DFT results

DFT-PBEsol predicts that Ca4Pt2FeNiN2 [#139] (-1.6% biaxial strain in the (001) plane) has a magnetic moment per atom of 0.13 Bohr magnetons per atom.
vdW-DF-cx gives TaTiC [#59] a theoretical bandgap of 0.00 eV.
hybrid DFT (HSE06) gives Ti2GaN [R-3m] (+2.25% shear strain between [1-100] and [0001]) a theoretical bandgap of 0.00 eV.
When unstrained ScN (Fm-3m) is measured, the band gap is 0.9 eV. DFT (r2SCAN) gives rock-salt scandium nitride [#225] (-3% biaxial strain in the (110) plane) (remark: doubtful: the gap is so narrow that the bands may be crossed or inverted) a theoretical bandgap of 0.07 eV.